Simulation summary

- MnCoTe (F-43m): PW91 electronic DOS in a window of about ±0.4 eV centered on the Fermi energy 0.438 states/eV per atom, spin polarization near EF 94.36 %, largest local magnetic moment (spin contribution) 3.390 μ_B
- VTiCN (R3m), point defect Nb_{Ti}, 1 in every 7 substituted: AM05 electronic DOS in a window of about ±0.4 eV centered on the Fermi energy 0.428 states/eV per atom
- A15 Mo₃Ge, point defect Sn_{Ge}, 1 in every 8 substituted: PBE electronic DOS in a window of about ±0.4 eV centered on the Fermi energy 0.533 states/eV per atom
- hexagonal NiSe (P63/mmc): SCAN electronic DOS in a window of about ±0.4 eV centered on the Fermi energy 0.664 states/eV per atom
- ordered Hf₀.₂Zr₀.₄Ti₀.₄N (C2/m), point defect Ta_{Zr}, Ta doping level: 16.7%: LDA electronic DOS in a window of about ±0.4 eV centered on the Fermi energy 0.381 states/eV per atom
- rock-salt LaO (Fm-3m), F substituting for O, 1 in 16: PBEsol electronic DOS in a window of about ±0.4 eV centered on the Fermi energy 0.455 states/eV per atom
- Pt2Al3 (P-3m1), neutral O interstitial, under -0.8% of biaxial strain in the (0001) plane, 30-atom cell: PBE electronic DOS in a window of about ±0.4 eV centered on the Fermi energy 0.207 states/eV per atom
- WCu₅ (P6₃22), point defect Nb_{W}, Nb doping level: 16.7%: PBEsol electronic DOS in a window of about ±0.4 eV centered on the Fermi energy 0.644 states/eV per atom